Calculated properties

[HSE06] N₂OSi₂ (Cmc2₁, #36), N–N defect pair (N_{O}–N_{O}), charge -1, spin 1/2, about Cs symmetry, nucleus: N with 3 Si at 1.72 to 1.73 Å, 2.65 Å from the atom with the most spin, mean of 2 alike (remark: this charge is never the stable one): ¹⁴N isotropic hyperfine coupling constant = 8.67 MHz, nitrogen-14 anisotropic hyperfine parameter (A∥ − a)/2 = 2.87 MHz, ¹⁴N nuclear quadrupole coupling constant = -1.94 MHz, EFG asymmetry (Vxx − Vyy)/Vzz = 0.07, ∫(ρ↑ − ρ↓) dV over the atom's Voronoi cell = 0.049 electrons, spin-up minus spin-down s occupation in the atom's PAW sphere = 0.004 electrons
[DD-PBE0 on HSE06 geometries] baddeleyite-type HfO₂, Ba–N defect pair (Ba_{Hf}–N_{O}), charge +2, spin 1/2, on the O site with 3 Hf at a mean 2.08 Å, about C1 symmetry, nucleus: N with 2 O at 1.34 to 1.36 Å, 2 Hf at 2.26 to 2.67 Å and 1 Ba at 2.85 Å, part of the defect and with the most spin: ¹⁴N isotropic hyperfine coupling constant = 47.2 MHz, nitrogen-14 anisotropic hyperfine parameter (A∥ − a)/2 = 38.7 MHz, ¹⁴N nuclear quadrupole coupling constant = 5.19 MHz, ∫(ρ↑ − ρ↓) dV over the atom's Voronoi cell = 0.618 electrons
[HSE06] w-AlN, Mn at the Al position (Mn_{Al}), charge +2, spin 1, about C3v symmetry, nucleus: N with 1 Mn at 1.80 Å and 3 Al at 1.98 to 2.00 Å, 1.8 Å from the atom with the most spin, mean of 3 alike: ¹⁴N isotropic hyperfine coupling constant = -3.30 MHz, nitrogen-14 anisotropic hyperfine parameter (A∥ − a)/2 = -2.74 MHz, ¹⁴N nuclear quadrupole coupling constant = 1.98 MHz, EFG asymmetry (Vxx − Vyy)/Vzz = 0.15, ∫(ρ↑ − ρ↓) dV over the atom's Voronoi cell = -0.066 electrons, spin-up minus spin-down s occupation in the atom's PAW sphere = -0.004 electrons
[DD-PBE0 on HSE06 geometries] beta-N₄Si₃ (P6₃/m, #176), Ge–Si defect pair (Ge_{Si}–Si_{N}), charge +2, spin 1/2, on the N site with 3 Si at a mean 1.74 Å, about Cs symmetry, nucleus: N with 3 Si at 1.74 to 1.75 Å, 2.74 Å from the atom with the most spin, mean of 2 alike: ¹⁴N isotropic hyperfine coupling constant = 13.8 MHz, nitrogen-14 anisotropic hyperfine parameter (A∥ − a)/2 = 3.90 MHz, ¹⁴N nuclear quadrupole coupling constant = -2.11 MHz, ∫(ρ↑ − ρ↓) dV over the atom's Voronoi cell = 0.070 electrons
[DD-PBE0 on HSE06 geometries] wurtzite GaN, Li–Si defect pair (Li_{Ga}–Si_{Ga}), charge 0, spin 1/2, about Cs symmetry, nucleus: N with 3 Ga at 1.94 Å, with the most spin: ¹⁴N isotropic hyperfine coupling constant = 26.4 MHz, nitrogen-14 anisotropic hyperfine parameter (A∥ − a)/2 = 35.3 MHz, ¹⁴N nuclear quadrupole coupling constant = 4.11 MHz, ∫(ρ↑ − ρ↓) dV over the atom's Voronoi cell = 0.758 electrons
[HSE06] monoclinic ZrO2 (P21/c), Hf on Zr's site next to N on O's site, charge 0, spin 1/2, on the O site with 3 Zr at a mean 2.09 Å, about C1 symmetry, nucleus: N with 1 Hf at 2.11 Å and 2 Zr at 2.12 to 2.20 Å, part of the defect and with the most spin (remark: this charge is never the stable one): ¹⁴N isotropic hyperfine coupling constant = 15.9 MHz, nitrogen-14 anisotropic hyperfine parameter (A∥ − a)/2 = 36.0 MHz, ¹⁴N nuclear quadrupole coupling constant = 6.58 MHz, EFG asymmetry (Vxx − Vyy)/Vzz = 0.06, ∫(ρ↑ − ρ↓) dV over the atom's Voronoi cell = 0.851 electrons, spin-up minus spin-down s occupation in the atom's PAW sphere = 0.016 electrons
[HSE06] h-BN (P6₃/mmc, #194), C–C defect pair (C_{N}–C_{N}), at the measured lattice, charge +1, spin 1/2, about C2v symmetry, nucleus: N with 3 B at 1.44 Å, 2.59 Å from the atom with the most spin: ¹⁴N isotropic hyperfine coupling constant = 4.00 MHz, nitrogen-14 anisotropic hyperfine parameter (A∥ − a)/2 = 5.37 MHz, ¹⁴N nuclear quadrupole coupling constant = 0.91 MHz, EFG asymmetry (Vxx − Vyy)/Vzz = 0.28, ∫(ρ↑ − ρ↓) dV over the atom's Voronoi cell = 0.100 electrons, spin-up minus spin-down s occupation in the atom's PAW sphere = 0.003 electrons
[PBEsol on HSE06 geometries] rutile O₂Sn (P4₂/mnm, #136), N–N defect pair (N_{O}–N_{O}), charge +1, spin 1/2, about C1 symmetry, nucleus: N with 1 N at 1.42 Å and 2 Sn at 2.09 to 2.13 Å, part of the defect and with the most spin (remark: this charge is never the stable one): ¹⁴N isotropic hyperfine coupling constant = 21.2 MHz, nitrogen-14 anisotropic hyperfine parameter (A∥ − a)/2 = 29.1 MHz, ¹⁴N nuclear quadrupole coupling constant = -3.86 MHz, ∫(ρ↑ − ρ↓) dV over the atom's Voronoi cell = 0.582 electrons
[PBEsol on HSE06 geometries] bixbyite In₂O₃ (Ia3̄, #206), N interstitial (Nᵢ), charge +2, spin 1/2, about C1 symmetry, nucleus: N with 2 O at 1.34 Å and 1 In at 2.29 Å, part of the defect and with the most spin: ¹⁴N isotropic hyperfine coupling constant = 24.9 MHz, nitrogen-14 anisotropic hyperfine parameter (A∥ − a)/2 = 34.7 MHz, ¹⁴N nuclear quadrupole coupling constant = 4.73 MHz, ∫(ρ↑ − ρ↓) dV over the atom's Voronoi cell = 0.579 electrons
[HSE06] HfO₄Zr (Pc, #7), N–Si defect pair (N_{O}–Si_{Hf}), polar orthorhombic phase, Hf and Zr in alternate (001) planes, charge +2, spin 1/2, on the O site with 2 Hf and 2 Zr at a mean 2.19 Å, about C1 symmetry, nucleus: N with 1 O at 1.36 Å, 1 Si at 1.81 Å and 1 Zr at 2.39 Å, part of the defect and with the most spin: ¹⁴N isotropic hyperfine coupling constant = 36.2 MHz, nitrogen-14 anisotropic hyperfine parameter (A∥ − a)/2 = 38.3 MHz, ∫(ρ↑ − ρ↓) dV over the atom's Voronoi cell = 0.693 electrons, spin-up minus spin-down s occupation in the atom's PAW sphere = 0.022 electrons, local p-channel spin population (PAW-sphere projection) = 0.484 electrons